Calculated properties

formula	symmetry	functional	compression modulus [GPa]
Li4V7O12	P-1	r2SCAN+U	128
Mg2Ni3Si	R-3m	DFT (r2SCAN)	140
RbAs	P2_12_12_1	r2SCAN+rVV10	18
Y4GeSe3	I4/mmm	DFT (r2SCAN)	79
Hg4SeS3	Pmn2_1	DFT (r2SCAN)	56
phenakite-type lithium orthomolybdate	-	DFT (r2SCAN)	47
La2SnTe	R-3m	DFT (r2SCAN)	49
Sc4Pt3Al16	P4/mmm	DFT (r2SCAN)	109
Ca2VN3	C2/c	r2SCAN+rVV10	107
LiMgAlF6	P321	r2SCAN+rVV10	90
briartite (Cu2FeGeS4)	-	DFT (r2SCAN)	83
lithium metathiogermanate (Li2GeS3)	Cc	r2SCAN+rVV10	38
ScAg2In4	P4/mmm	DFT (r2SCAN)	71
AuBe5-type ZrNi5	-	DFT (r2SCAN)	197
Sn3SiO8	P3_221	DFT (r2SCAN)	20
HoNiC2	Amm2	DFT (r2SCAN)	174